PbMnSe2 (space group I41/amd)
functional: DFT (PBEsol)
net moment: 0.0 μB/atom

W2Se3Te (space group P3m1), ε_biax = -0.5% in the (0001) plane
functional: rev-vdW-DF2
strain normal to the (0001) plane: 0.240 %

Zr6TiGeO16 (space group C2), ε_biax = -3.6% in the (001) plane
functional: r2SCAN meta-GGA
remark: doubtful
mean electron mass: 9.15 m_e

Sr2YFe3O8 (space group P4/mmm)
functional: r2SCAN meta-GGA
net moment: 0.0 μB/atom

Na3BN2 (space group P21/c)
functional: revTPSS
hole mass (harmonic mean over directions): 3.170 m_e

cubic TaC
functional: r2SCAN meta-GGA
density of states within about 0.2 eV of the Fermi level: 0.304 states/eV per atom
mean Fermi velocity: 9.960 10⁵ m/s

Bi2Sb4Te9 (space group P-3m1), ε_biax = -4.5% in the (0001) plane
functional: HSE06 hybrid DFT
calculated smallest direct gap: 0.718 eV

ZnSCl (space group P21/m)
functional: PBE+D3(BJ)
energy of formation: -0.8 eV/atom

CsCu2I3 (space group Cmcm)
functional: GLLB-SC
hole mass (harmonic mean over directions): 0.857 m_e

Sn2GeSiO8 (space group Pmmm), +4.5% shear strain between [010] and [100]
functional: mBJ
calculated band gap: 2.9 eV

HgSTe4 (space group Pmmn)
functional: r2SCAN meta-GGA
longest distance from Hg to its first shell of neighbours: 3.195 Å

RbZn4As3 (space group P4/mmm), +1.6% [110] uniaxial strain, lateral dimensions fixed
functional: PBEsol+D3(BJ)
energy relative to the unstrained cell: 1.195 meV/atom
uniaxial stress, positive in tension: 1.199 GPa

RbCuMnS2 (space group I-4m2), ε_biax = +1% in the (100) plane
functional: vdW-DF-cx
mean electron mass: 0.92 m_e

LiAg3Cl2Br2 (space group P4mm), uniaxial [100] strain of -2%
functional: DFT (PBE)
lattice constant c: 11.50 Å
density: 5.082 g/cm³
mean distance to the nearest neighbour: 2.694 Å
shortest distance from Cl to its first shell of neighbours: 2.436 Å
longest distance from Cl to its first shell of neighbours: 2.829 Å
mean transverse strain: 0.970 %

tetragonal FeTe
functional: revTPSS
net moment: 1.0 μB/atom

WMo (space group R3), -0.5% uniaxial strain along [1-100]
functional: DFT (PBE)
lattice constant c: 8.778 Å
density: 14.38 g/cm³
mean distance to the nearest neighbour: 2.599 Å
shortest distance from W to its first shell of neighbours: 2.524 Å
longest distance from W to its first shell of neighbours: 3.110 Å
mean transverse strain: 0.171 %